{"formula": "KNaB₂O₄", "sg": "R3, rhombohedral", "xc": "DFT-r2SCAN", "remark": "without LO-TO splitting", "highest-frequency Γ mode without LO–TO splitting [1/cm]": 1559}
{"formula": "Pb₂HfS₄", "sg": "Cmce, orthorhombic", "xc": "r2SCAN+rVV10", "remark": "without LO-TO splitting", "highest-frequency Γ mode without LO–TO splitting [1/cm]": 431}
{"formula": "CuGaBr4", "sg": "P-42c", "xc": "DFT-r2SCAN", "remark": "without LO-TO splitting", "highest-frequency Γ mode without LO–TO splitting [1/cm]": 277}
{"formula": "Na₂HgI₄", "sg": "I4̄2m, tetragonal", "xc": "r2SCAN+rVV10", "remark": "without LO-TO splitting", "highest-frequency Γ mode without LO–TO splitting [1/cm]": 166}